Simulation summary

- H–I bond scission of HI* to H* + I* over the Si termination of tetragonal WSi₂(112): harmonic transition-state theory on optB88-vdW//rev-vdW-DF2 (remark: the same calculation in rev-vdW-DF2 missed its lab check on barriers) log10 of the forward rate constant in s⁻¹ (200 °C) 12.4, log10 of the forward rate constant in s⁻¹ (300 °C) 12.3, log10 of the forward rate constant in s⁻¹ (400 °C) 12.3, log10 of the backward rate constant in s⁻¹ (300 °C, per site at unit coverages) -3.3, log10 of the reaction probability per collision from the gas (300 °C) -0.1
- InP [F-43m], 30° Shockley partial, Burgers vector 1/6⟨112⟩, line along ⟨110⟩, glide plane (111), core structure: glide set, unreconstructed, dipole array with cores 20 Å apart: r2SCAN (remark: the same calculation in HSE06 missed its lab check; the cell has little or no gap, so it may not be converged; bands overlap or are partly filled) highest filled level above the bulk valence band (over both cores, with a bulk gap of 1.03 eV) 0.64 eV, lowest empty level above the bulk valence band (over both cores, with a bulk gap of 1.03 eV) 0.62 eV
- diamond cubic Si, interstitial fluorine adjacent to a substitutional gold impurity (Fᵢ–Au_Si), charge -1, spin 1/2, about Cs symmetry, nucleus: Si with 4 Si at 2.34 to 2.36 Å, 7.75 Å from the atom with the most spin, mean of 2 alike: r²SCAN on HSE06 geometries (remark: sensitive to the k-mesh) net spin on the atom (in its Voronoi cell) 0.019 electrons
- h-BN [P63/mmc], interstitial Pd: HSE06 distance from the Pd atom to its nearest neighbour, N (charge +2) 2.33 Å, distance from the Pd atom to its nearest neighbour, N (charge +1) 2.12 Å, distance from the Pd atom to its nearest neighbour, B (charge 0) 2.12 Å, distance from the Pd atom to its nearest neighbour, B (charge -2) 2.14 Å
- reaction Ru(EtCp)(dmpd)* → Ru(EtCp)* + dmpd* on Ru(0001) precovered with 7.5 O per nm², 1.59 nm² cell, dmpd: 2,4-dimethylpentadienyl: RPBE//rev-vdW-DF2 (remark: the path may rise further; only an estimate, as no saddle converged; the reactant is unbound in this method, so this means little) activation barrier from the adsorbed reactant 2.11 eV
- HI adsorbed on Ni/Si-terminated NiSi(111): optB88-vdW//rev-vdW-DF2 (remark: the same calculation in rev-vdW-DF2 missed its lab check; some starts fell apart, so it may be short-lived) adsorption energy (negative if bound) -0.42 eV
- polar orthorhombic (Pca21) HfO₂ with Ce on 6.25% of the cation sites, (001) layer biaxially strained by -2%, one Hf₃₀Ce₂O₆₄ quasirandom cell, no configurational averaging: r²SCAN+rVV10 mean Born effective charge of Ce 5.49 e, mean Born effective charge of Hf 5.24 e, mean Born effective charge of O -2.63 e
- third transition state in the aqueous cleavage of the Ge-Ge bond of GeH(GeH3)F-GeH3 (a cluster model of germanium) by HF2⁻, 3 further explicit waters, etchant at 1 mol/L, associative path; at this point: 2 H transfers: ωB97M-V/SMD//B3LYP-D4 intrinsic atomic orbital charge on the central Ge 1.13 e, intrinsic atomic orbital charge on the leaving Ge -0.19 e
- N on O's site in amorphous In-Ga-Zn oxide (In:Ga:Zn = 2:1:2), at an O site originally bonded to Zn at 1.98 Å, In at 2.08 Å, In at 2.09 Å: DD-PBE0 (remark: a learned potential made the glass; not checked against measurements, and a related check on crystals missed; one site in one model) transition level below conduction band (+1/-1) 1.08 eV, transition level above valence band (+1/-1) 1.99 eV
- RhAl [Pm-3m], Rh on Al's site: r2SCAN relaxation volume (108-site supercell) 2.5 Å³, Bader charge of the antisite Rh atom -0.41 e
- AlN (wurtzite), Mg content 16.7% and Ti content 16.7% of cation sites, σ = 0, single SQS configuration, Al₃₂Mg₈Ti₈N₄₈: r2SCAN (remark: the same calculation in r2SCAN+rVV10 missed its lab check) optical permittivity perpendicular to c 4.93, optical permittivity along c 5.23
- gas-phase dissociation GaCl3(PH3)⁺ (in loosely held pieces) → GaCl3 + PH3⁺: ωB97M-V//ωB97X-D3(BJ) (remark: not checked against measurements; DFT may falsely share the charge between the ion's pieces) dissociation energy at 0 K 0.71 eV